Computed values

Within PBEsol, the band of the C-C stretch of CH3 bonded to C (mixed with the rock of CH3 bonded to C; skeletal bend at C bonded to three C and N; the highest in wavenumber of 3 such; 4 modes per cell) at the reacting site after the step O-H* + Mo(NtBu)2(NMe2)2 → O-Mo(NtBu)2(NMe2)* + HNMe2 on α-cristobalite SiO2(101) slab bearing 4.9 single silanols (≡Si-OH) per square nanometer of surface (supercell cross-section 1.6 nm²) (remark: not checked against measurements; the product may have lower forms) is found to have an infrared intensity per cell for polarization perpendicular to the surface of 14 km/mol.